Calculated properties

* IrPdPt6 (P4/mmm): SCAN D(E) averaged from about 0.4 eV below to about 0.4 eV above E_F 1.396 states/eV per atom
* AlMg3Zn8 (R3m): r2SCAN (remark: doubtful) D(E) averaged from about 0.4 eV below to about 0.4 eV above E_F 0.251 states/eV per atom
* In8N3As5 (I-4m2), Ge substituting for As (site 1 of 2), 1 in 10: PBEsol D(E) averaged from about 0.4 eV below to about 0.4 eV above E_F 0.236 states/eV per atom
* C2N3Nb4V (Amm2), neutral vanadium vacancy (Vac(V)), cell size N_atoms = 50: r2SCAN+SOC D(E) averaged from about 0.4 eV below to about 0.4 eV above E_F 0.442 states/eV per atom
* Nb5Te4 (I4/m): vdW-DF3-opt2 D(E) averaged from about 0.4 eV below to about 0.4 eV above E_F 0.658 states/eV per atom
* Ca3Zn11 (Immm): r2SCAN D(E) averaged from about 0.4 eV below to about 0.4 eV above E_F 0.354 states/eV per atom, G_H 31.90 GPa, Young's modulus E in the Hill approximation 81.93 GPa, Hill-averaged Poisson ratio 0.284, speed of sound (longitudinal, polycrystalline) 4.376 km s⁻¹, transverse sound velocity v_t of the polycrystalline aggregate 2.403 km s⁻¹
* AgTeSe4 (P2/c): r2SCAN D(E) averaged from about 0.4 eV below to about 0.4 eV above E_F 0.415 states/eV per atom
* Ge4Pd3PtY2 (C222), palladium-site cadmium (Cd(Pd)) (5-fold site), sublattice concentration 1/9: r2SCAN D(E) averaged from about 0.4 eV below to about 0.4 eV above E_F 0.462 states/eV per atom
* AsBiRh2 (P21/c), neutral arsenic-on-bismuth antisite defect (As(Bi)), cell size N_atoms = 32: rev-vdW-DF2 D(E) averaged from about 0.4 eV below to about 0.4 eV above E_F 0.560 states/eV per atom
* gamma-N3Nb4 (I4/mmm): LDA D(E) averaged from about 0.4 eV below to about 0.4 eV above E_F 0.406 states/eV per atom
* AgAu12Pt3 (P4/mmm), gold-site zinc (Zn(Au)) (site 4 of 5), sublattice concentration 1/24: SG4 D(E) averaged from about 0.4 eV below to about 0.4 eV above E_F 0.348 states/eV per atom
* Ga4RhRu2Sc (R-3m): rev-vdW-DF2 D(E) averaged from about 0.4 eV below to about 0.4 eV above E_F 0.378 states/eV per atom
* Co3InY3 (Cmcm), indium-site cadmium (Cd(In)), sublattice concentration 1/6: PBEsol D(E) averaged from about 0.4 eV below to about 0.4 eV above E_F 0.936 states/eV per atom, spin polarization P close to the Fermi level -7.59 %, net spin magnetization integrated over the cell 4.55 μ_B, maximum local spin moment 0.489 μ_B
* fluorite-type nickel disilicide, silicon-site iridium (Ir(Si)), sublattice concentration 1/16: OFR2 D(E) averaged from about 0.4 eV below to about 0.4 eV above E_F 0.321 states/eV per atom
* Co7Ni3Pd4 (P3m1), cobalt-site zinc (Zn(Co)) (site 1 of 7), Zn doping level: 14.3%: PBEsol+SOC D(E) averaged from about 0.4 eV below to about 0.4 eV above E_F 1.211 states/eV per atom, net spin magnetization integrated over the cell 13.26 μ_B, maximum local spin moment 1.822 μ_B, maximum absolute site-resolved orbital moment m_orb 0.093 μ_B
* Ga2MgPt2Zn2 (R-3m), platinum-site aluminum (Al(Pt)), sublattice concentration 1/8: optB88-vdW D(E) averaged from about 0.4 eV below to about 0.4 eV above E_F 0.287 states/eV per atom
* Pt4Pd3Sb (C2/m), Pb substituting for Sb, 1 in 4: PBEsol (remark: doubtful: the k-mesh, or the interpolation on it, may be too coarse) D(E) averaged from about 0.4 eV below to about 0.4 eV above E_F 1.019 states/eV per atom
* ScZn2Zr (Fm-3m): LDA D(E) averaged from about 0.4 eV below to about 0.4 eV above E_F 0.857 states/eV per atom
* AsCoNb4 (P4/mcc): r2SCAN D(E) averaged from about 0.4 eV below to about 0.4 eV above E_F 0.739 states/eV per atom
* N2SZr3 (P63/mmc), neutral sulfur vacancy (V(S)), cell size N_atoms = 48: PBEsol D(E) averaged from about 0.4 eV below to about 0.4 eV above E_F 0.355 states/eV per atom
* Lu5Tl3 (P63/mcm), neutral thallium-on-lutetium antisite defect (Tl(Lu)) (8-fold site), cell size N_atoms = 32: GAM D(E) averaged from about 0.4 eV below to about 0.4 eV above E_F 0.993 states/eV per atom
* MoS8Ta2W (P-6m2), tungsten-site niobium (Nb(W)), sublattice concentration 1/4: vdW-DF-cx D(E) averaged from about 0.4 eV below to about 0.4 eV above E_F 0.417 states/eV per atom
* Nb6S8Sn (P-3): r2SCAN D(E) averaged from about 0.4 eV below to about 0.4 eV above E_F 0.230 states/eV per atom
* NiRu3Sc2 (R-3m), scandium-site zirconium (Zr(Sc)), sublattice concentration 1/8: r2SCAN D(E) averaged from about 0.4 eV below to about 0.4 eV above E_F 0.807 states/eV per atom